Simulation summary

When the reaction O-H* + HfCl4 → O-HfCl3* + HCl at a full inhibitor layer of butylphosphonic acid (bound by BuPO3H2 + OH* → PC4H10O3* + H2O; 4.5 per nm²), less one molecule per cell, on monoclinic ZrO2(-111), hydroxylated (4.5 bridging OH per nm²) (surface cell area 1.33 nm²) is calculated with optB88-vdW//r²SCAN+rVV10 (remark: not checked against measurements; other bonds change too; the reference layer relaxed to a lower form), the ΔE_r for forming the adsorbed products from the non-interacting reactants is 0.00 eV.

When the surface reaction cyclo[C(C)CCHCHCHCH](ads) → cyclo[C(C)CCCHCHCH](ads) + H(ads) on Ru(10-15) is calculated with RPBE//rev-vdW-DF2 (remark: not checked against measurements), the reaction energy with each species adsorbed separately is 0.38 eV.

We ran optB88-vdW//rev-vdW-DF2 on the loss of one H atom from adsorbed CH3NHCH to the Co(0001) surface, leaving CH3NHC* and H* (remark: not checked against measurements) and found that its reaction energy with each species adsorbed separately is -0.59 eV.

When the reaction AlMe3 → AlMe2* + Me* (dissociative adsorption) on bare Si(100), with buckled dimers (p(2×2)) (cell area 1.18 nm²) is calculated with r²SCAN+rVV10 (remark: not checked against measurements), the energy change on forming the product from the separated reactants is -2.72 eV and the reaction energy (from the separated reactants to the product, at the best site found) is -2.86 eV.

We ran r²SCAN+rVV10 on the reaction O-H* + ZnEt2 → O-ZnEt* + C2H6 (ZnEt2 = diethylzinc) on amorphous Al2O3 with 7.2 OH per nm² (1.11 nm² cell) (remark: not checked against measurements; one patch of a glass that a learned potential made; the slab has a lower form) and found that its ΔE_r for forming the adsorbed products from the non-interacting reactants is -2.36 eV, its ΔE_rxn (separated reactants → separated products) is -2.03 eV and its energy required to desorb the gaseous product is 0.32 eV.

When the reaction MoCl5 → MoCl4* + Cl* at a full inhibitor layer of pyrrole (bound by pyrrole → C4H4N* + ½ H2; 4.6 per nm²) on bare molybdenum(110) (surface cell area 1.54 nm²) is calculated with r²SCAN+rVV10 (remark: not checked against measurements; the inhibitors move aside, over an unknown barrier), the ΔE_r for forming the adsorbed products from the non-interacting reactants is -2.43 eV.

We ran optB88-vdW//r²SCAN+rVV10 on the reaction Hf(NEtMe)4 → C12H31HfN4* + H* (by C-H scission, on the surface's metal atoms; Hf(NEtMe)4 = tetrakis(ethylmethylamido)hafnium) on W(110) surface covered by half a monolayer of oxygen on triply coordinated sites in a (2×1) pattern (surface cell area 1.13 nm²) (remark: not checked against measurements) and found that its energy of the adsorbed products relative to the separated reactants, with surface annealing is -2.82 eV.

We ran r²SCAN+rVV10 on the reaction OH* + ethanedithiol → C2H5S2* + H2O (ethanedithiol = 1,2-ethanedithiol) on methyl-functionalized amorphous SiO2 (model of SiOCH) with 2.8 Si-CH3/nm² and 1.4 OH/nm² (surface cell area 1.45 nm²) (remark: not checked against measurements; one patch of a glass that a learned potential made; the slab may have a lower form) and found that its ΔE_r for forming the adsorbed products from the non-interacting reactants is -0.02 eV, its ΔE_rxn (separated reactants → separated products) is 0.28 eV and its energy required to desorb the gaseous product is 0.30 eV.

When the reaction CH3CH2CH2CH2* → CH3CH2CH2CH* + H* on Ni/Si-terminated NiSi(111) is calculated with r²SCAN+rVV10//rev-vdW-DF2 (remark: not checked against measurements), the reaction energy with each species adsorbed separately is 0.03 eV.

When the reaction Ti(CH3CH(CH3)O)3(NH3)* → Ti(CH3CH(CH3)O)3* + NH3* on N/Ti-terminated TiN(100) is calculated with rev-vdW-DF2 (remark: this method puts whole depositions too far uphill), the reaction energy with each species adsorbed separately is 0.08 eV.

We ran rev-vdW-DF2 on the reaction HfCl4* + Si* → HfCl3* + SiCl* on Si-terminated HfSi(210) (axes b < c < a) (remark: this method puts whole depositions too far uphill) and found that its reaction energy with each species adsorbed separately is 0.54 eV.

We ran HSE06-D3(BJ)//r²SCAN+rVV10 on the reaction BuSH → SBu* + H* (by S-H scission; BuSH = butanethiol) on amorphous InGaZnO4 with 6.9 OH/nm² (surface cell area 1.16 nm²) (remark: not checked against measurements; one patch of a glass that a learned potential made; the slab has a lower form) and found that its ΔE_r for forming the adsorbed products from the non-interacting reactants is -1.81 eV.

We ran HSE06-D3(BJ)//r²SCAN+rVV10 on the reaction OH* + toluidine → C7H8N* + H2O (toluidine = p-toluidine) on amorphous HfO2 with 6.7 OH per nm² (1.19 nm² cell) (remark: not checked against measurements; one patch of a glass that a learned potential made) and found that its ΔE_r for forming the adsorbed products from the non-interacting reactants is -0.58 eV, its ΔE_rxn (separated reactants → separated products) is 0.30 eV, its overall reaction energy, separated reactants to separated products (annealed surface) is 0.01 eV and its energy required to desorb the gaseous product is 0.88 eV.

When *CH3CCHC(CH3)O → *CH3CCHCCH3 + *O on the Co/Si-terminated CoSi(100) facet is calculated with r²SCAN+rVV10//rev-vdW-DF2 (remark: not checked against measurements; the slab's lower magnetic state isn't used), the reaction energy with each species adsorbed separately is 0.00 eV.

When the reaction C2H2* → CHC* + H* on Si-terminated C49-TiSi2(021) (axes a < c < b) is calculated with rev-vdW-DF2 (remark: not checked against measurements), the reaction energy with each species adsorbed separately is 0.10 eV.

When the elementary step SiH4(ads) + Br(ads) → SiH3(ads) + HBr(ads) on tetragonal WSi2(112) with Si termination is calculated with r²SCAN+rVV10//rev-vdW-DF2 (remark: not checked against measurements), the reaction energy with each species adsorbed separately is 0.74 eV.

When the reaction Ta-N + HF → Ta-F + H-N of one molecule with one Ta-N bond in vitreous Ta3N5 (for cleavage of one 1.96 Å bond selected for a low transition-state energy, where the attacked Ta has 5 N neighbors and the departing N has 3 Ta neighbors, with angles of 98° and 151° to the bond at that N) is calculated with PBE0-D3(BJ) on r²SCAN+rVV10 geometries (remark: the same calculation in r2SCAN+rVV10 missed its lab check on reaction energies; a learned potential made the glass; other bonds change too; the search is unsure in glasses with a metal; the molecule falls apart with no barrier; the attacked bond doesn't fully break), the E(product) − E(empty glass) − E(free molecule) is -0.68 eV.

When the reaction [CH3S]* + HfCl4 → Cl* + [CH3S]HfCl3 at a full inhibitor layer of methanethiol (bound by MeSH → CH3S* + ½ H2; 6.1 per nm²), less one molecule per cell, on bare Cu(111) (1.48 nm² cell) is calculated with r²SCAN+rVV10 (remark: not checked against measurements), the ΔE_rxn (separated reactants → separated products) is 0.61 eV.

When the loss of one O atom from adsorbed CCHCHO to the Ir(111) surface, leaving CHCHC* and O* is calculated with r²SCAN+rVV10//rev-vdW-DF2 (remark: not checked against measurements), the reaction energy with each species adsorbed separately is 0.21 eV.

When *Al(CH3)2 + *TaI5 → *Al(CH3)2I + *TaI4 on Al-terminated Al3Ta(110) is calculated with RPBE//rev-vdW-DF2 (remark: this method puts whole depositions too far uphill), the reaction energy with each species adsorbed separately is -1.46 eV.

We ran rev-vdW-DF2 on TaF* + H* → Ta* + HF* on an Si-terminated TaSi2(10-12) slab (remark: this method puts whole depositions too far uphill) and found that its reaction energy with each species adsorbed separately is 2.67 eV.

When the dissociation step *CH3NC(CH3)NCH2 → *CH3CNCH3 + *CH2N on the (111) facet of Al3Sc terminated by both Al and Sc is calculated with optB88-vdW//rev-vdW-DF2 (remark: not checked against measurements), the reaction energy with each species adsorbed separately is -0.28 eV.

When the reaction Si-CH3 + HCl → Si-Cl + CH4 of one molecule with one Si-CH3 bond in OSG network (SiCOH) of composition Si22C22O33H66 with as many CH3 groups as silicon atoms (for one representative 1.84 Å Si–C bond, attacked Si coordinated by 3 O and 1 C, leaving C by 3 H and 1 Si, at 111°, 111° and 111° to the breaking bond) is calculated with r²SCAN+rVV10 (remark: this method missed its lab check on reaction energies; the glass is a bond-switching model), the reaction energy E_rxn (w.r.t. the isolated molecule and bare glass, by-product outgassed, negative if downhill) is -1.10 eV.

When Ti(C2H4)Cl3(a) → TiCl3(a) + C2H4(a) at the Al-terminated Al3Ti(110) surface is calculated with r²SCAN+rVV10//rev-vdW-DF2 (remark: this method puts whole depositions too far uphill; may include the slab's own magnetism), the reaction energy with each species adsorbed separately is 0.49 eV.